Computed values

FeNi2O4 in Fd-3m | r²SCAN+U | occupation n_3d per Ni atom 8.1 | DOS-weighted average of E − E_F over occupied Ni 3d states -3.01 eV | occupation n_3d per Fe atom 5.8 | DOS-weighted average of E − E_F over occupied Fe 3d states -5.50 eV | occupation n_2p per O atom 5.1 | DOS-weighted average of E − E_F over occupied O 2p states -3.63 eV
SnKCl2F in P21/m | r²SCAN+rVV10 | occupation n_3p per K atom 6.0 | occupied K 3p band centre relative to the VBM -12.08 eV | occupation n_5s per Sn atom 1.8 | occupied Sn 5s band centre relative to the VBM -4.23 eV | occupation n_5p per Sn atom 1.1 | occupied Sn 5p band centre relative to the VBM -3.34 eV
Bi6In2Sr5 in Pbam | r²SCAN+rVV10 | occupation n_5s per In atom 1.2 | DOS-weighted average of E − E_F over occupied In 5s states -5.61 eV | occupation n_5p per In atom 2.0 | occupation n_6s per Bi atom 1.8 | DOS-weighted average of E − E_F over occupied Bi 6s states -10.47 eV | occupation n_6p per Bi atom 4.2
NbMnBiO5 in P-1 | r²SCAN+U | occupation n_4d per Nb atom 2.7 | occupied Nb 4d band centre relative to the VBM -4.51 eV | occupation n_2p per O atom 4.9 | occupied O 2p band centre relative to the VBM -3.53 eV
CuNi2Sr2 in Immm | r2SCAN | occupation n_3d per Ni atom 9.1 | DOS-weighted average of E − E_F over occupied Ni 3d states -1.29 eV | occupation n_3d per Cu atom 9.8 | DOS-weighted average of E − E_F over occupied Cu 3d states -2.92 eV
SnIrRhLaP in P4/nmm | r2SCAN | occupation n_5d per Ir atom 8.1 | DOS-weighted average of E − E_F over occupied Ir 5d states -2.56 eV | occupation n_5s per Sn atom 1.3 | DOS-weighted average of E − E_F over occupied Sn 5s states -8.06 eV | occupation n_5p per Sn atom 2.7 | DOS-weighted average of E − E_F over occupied Sn 5p states -3.33 eV
MoWMg2N4 in P-6m2 | r2SCAN | occupation n_5d per W atom 4.0 | occupied W 5d band centre relative to the VBM -4.73 eV | occupation n_4d per Mo atom 4.3 | occupied Mo 4d band centre relative to the VBM -4.68 eV | occupation n_2p per N atom 4.4 | occupied N 2p band centre relative to the VBM -5.25 eV
InPtF7 in P21/c | r2SCAN | occupation n_2p per F atom 5.5 | occupied F 2p band centre relative to the VBM -3.40 eV
Fe9W2Zr in R-3m | r2SCAN | occupation n_4d per Zr atom 3.1 | DOS-weighted average of E − E_F over occupied Zr 4d states -2.55 eV | occupation n_5d per W atom 5.1 | DOS-weighted average of E − E_F over occupied W 5d states -2.58 eV | occupation n_3d per Fe atom 6.8 | DOS-weighted average of E − E_F over occupied Fe 3d states -2.66 eV
Ni4ZrHf2As4 in Pm | r2SCAN | occupation n_5d per Hf atom 3.2 | DOS-weighted average of E − E_F over occupied Hf 5d states -3.33 eV | occupation n_4d per Zr atom 3.2 | DOS-weighted average of E − E_F over occupied Zr 4d states -3.09 eV | occupation n_3d per Ni atom 8.9 | DOS-weighted average of E − E_F over occupied Ni 3d states -2.30 eV
Pu3NaCs4O12 in I4/m | r²SCAN+U | occupation n_2p per O atom 4.6 | occupied O 2p band centre relative to the VBM -2.32 eV
Rb3UNp2Se6 in C2/m | r²SCAN+rVV10 | occupation n_4p per Rb atom 6.0 | occupied Rb 4p band centre relative to the VBM -12.26 eV | occupation n_6d per U atom 2.0 | occupation n_5f per U atom 3.1 | occupied U 5f band centre relative to the VBM -0.46 eV | occupation n_6d per Np atom 1.9